[HSE06 + SOC] Ag3AsO4 in R3c, holes: thermoelectric power (TEP) at 900 K with doping of 1e+18 per cubic centimetre = 786 μV K⁻¹, thermoelectric power (TEP) at 900 K with doping of 1e+19 per cubic centimetre = 607 μV K⁻¹, thermoelectric power (TEP) at 900 K with doping of 1e+20 per cubic centimetre = 409 μV K⁻¹, thermoelectric power (TEP) at 900 K with doping of 1e+21 per cubic centimetre = 212 μV K⁻¹
[r2SCAN + SOC] Na2UTeO7 in Ama2, holes (remark: The holes are so heavy that they may hop rather than move in bands, which the calculation assumes): thermoelectric power (TEP) at 900 K with doping of 1e+18 per cubic centimetre = 813 μV K⁻¹, thermoelectric power (TEP) at 900 K with doping of 1e+19 per cubic centimetre = 614 μV K⁻¹, thermoelectric power (TEP) at 900 K with doping of 1e+20 per cubic centimetre = 416 μV K⁻¹, thermoelectric power (TEP) at 900 K with doping of 1e+21 per cubic centimetre = 214 μV K⁻¹
[HSE06 + SOC] Ba2GaGeN in P21/m, electrons: thermoelectric power (TEP) at 900 K with doping of 1e+18 per cubic centimetre = 83 μV K⁻¹, thermoelectric power (TEP) at 900 K with doping of 1e+19 per cubic centimetre = -43 μV K⁻¹, thermoelectric power (TEP) at 900 K with doping of 1e+20 per cubic centimetre = -219 μV K⁻¹, thermoelectric power (TEP) at 900 K with doping of 1e+21 per cubic centimetre = -80 μV K⁻¹
[r2SCAN + SOC] In7GaP8 in F-43m, holes (remark: The undoped crystal's own electrons and holes change the coefficient by 10 μV/K or more up to 10¹⁸ per cm³ at 900 K, and the second set's often at heavier doping and lower temperature too. Those values hang on the gap, and on giving electrons and holes the same relaxation time. r2SCAN usually makes a gap too narrow. HSE06 gives these bands a gap of 1.42 eV): thermoelectric power (TEP) at 900 K with doping of 1e+18 per cubic centimetre = 676 μV K⁻¹, thermoelectric power (TEP) at 900 K with doping of 1e+19 per cubic centimetre = 489 μV K⁻¹, thermoelectric power (TEP) at 900 K with doping of 1e+20 per cubic centimetre = 295 μV K⁻¹, thermoelectric power (TEP) at 900 K with doping of 1e+21 per cubic centimetre = 117 μV K⁻¹
[HSE06 + SOC] Cs2B12H12 (cesium closo-dodecaborate) in #202, conduction-band electrons: thermoelectric power (TEP) at 900 K with doping of 1e+18 per cubic centimetre = -566 μV K⁻¹, thermoelectric power (TEP) at 900 K with doping of 1e+19 per cubic centimetre = -368 μV K⁻¹, thermoelectric power (TEP) at 900 K with doping of 1e+20 per cubic centimetre = -182 μV K⁻¹, thermoelectric power (TEP) at 900 K with doping of 1e+21 per cubic centimetre = -44 μV K⁻¹
[r2SCAN + SOC] barium iridium phosphide BaIrP in #198, conduction-band electrons (remark: The undoped crystal's own electrons and holes change the coefficient by 10 μV/K or more up to 10²¹ per cm³ at 300 K, up to 10²¹ at 600 K and up to 10²¹ at 900 K, and the second set's often at heavier doping and lower temperature too. Those values, of which some even have their sign reversed, hang on the overlap, and on giving electrons and holes the same relaxation time. r2SCAN can close a real gap. HSE06 gives these bands no gap): thermoelectric power (TEP) at 900 K with doping of 1e+18 per cubic centimetre = 3 μV K⁻¹, thermoelectric power (TEP) at 900 K with doping of 1e+19 per cubic centimetre = 3 μV K⁻¹, thermoelectric power (TEP) at 900 K with doping of 1e+20 per cubic centimetre = 2 μV K⁻¹, thermoelectric power (TEP) at 900 K with doping of 1e+21 per cubic centimetre = -3 μV K⁻¹
[r2SCAN + SOC] alpha-SrSiO3 in C2/c, holes (remark: The holes are so heavy that they may hop rather than move in bands, which the calculation assumes): thermoelectric power (TEP) at 900 K with doping of 1e+18 per cubic centimetre = 845 μV K⁻¹, thermoelectric power (TEP) at 900 K with doping of 1e+19 per cubic centimetre = 646 μV K⁻¹, thermoelectric power (TEP) at 900 K with doping of 1e+20 per cubic centimetre = 448 μV K⁻¹, thermoelectric power (TEP) at 900 K with doping of 1e+21 per cubic centimetre = 250 μV K⁻¹
[HSE06 + SOC] Hg2CdTe2Se in Cmc21, holes: thermoelectric power (TEP) at 900 K with doping of 1e+18 per cubic centimetre = -124 μV K⁻¹, thermoelectric power (TEP) at 900 K with doping of 1e+19 per cubic centimetre = 189 μV K⁻¹, thermoelectric power (TEP) at 900 K with doping of 1e+20 per cubic centimetre = 225 μV K⁻¹, thermoelectric power (TEP) at 900 K with doping of 1e+21 per cubic centimetre = 77 μV K⁻¹